First-principles data

When triclinic Sc<sub>3</sub>NiO<sub>6</sub> (P-1, #2) is calculated with r2SCAN+U, the V/N is 11.2 Å³/atom.